DFT results

Crystal & Symmetry & Method & Result \\
\hline
Ba$_{3}$Bi$_{2}$(PO$_{4}$)$_{4}$ & C2/c, #15 & r²SCAN & C44 49.9 GPa; C55 27.5 GPa; C66 24.3 GPa; C15 -12.9 GPa; C25 -4.1 GPa; C35 -8.1 GPa \\
C8H2Cu2O6 & R-3 & r²SCAN+rVV10 & C15 0.3 GPa \\
La$_{5}$InS$_{8}$ & I-4, #82 & r²SCAN & C16 8.2 GPa \\
C$_{14}$H$_{4}$N$_{2}$O$_{8}$Pb$_{2}$ & C2/c, #15 & r²SCAN+rVV10 & C46 0.9 GPa \\
YNiPtGa & P6$_{3}$mc, #186 & r²SCAN & C11 192 GPa; C12 109 GPa; C13 68.5 GPa; C33 140 GPa; C44 39.7 GPa \\
ScCuIn2 & I4/mmm & r²SCAN & C11 148 GPa; C12 41.3 GPa; C13 58.0 GPa; C33 118 GPa; C44 51.1 GPa; C66 35.9 GPa \\
Y5TiP6 & C2/m & r²SCAN & C46 19.9 GPa \\
Zr$_{2}$Ga & I4/mcm, #140 & r²SCAN & C11 163 GPa; C12 83.1 GPa; C13 84.2 GPa; C33 183 GPa; C44 84.9 GPa; C66 50.6 GPa \\
Ag8Al2Sn & C2/m & r²SCAN & C44 43.2 GPa; C55 13.9 GPa; C66 45.3 GPa; C15 -15.3 GPa; C25 3.8 GPa; C35 10.3 GPa \\
LaYPd & P21/c & r²SCAN & C44 15.9 GPa; C55 18.4 GPa; C66 14.8 GPa; C15 -0.1 GPa; C25 3.3 GPa; C35 -2.6 GPa \\
Zr$_{3}$Ir$_{2}$PdZn$_{2}$Al & Amm2, #38 & r²SCAN & C11 159 GPa; C12 145 GPa; C13 151 GPa; C22 237 GPa; C23 114 GPa; C33 229 GPa \\
Na$_{2}$Pd(NO$_{2}$)$_{4}$ & Pna2$_{1}$, #33 & r²SCAN & C11 43.7 GPa; C12 17.6 GPa; C13 18.7 GPa; C22 30.3 GPa; C23 22.7 GPa; C33 50.0 GPa \\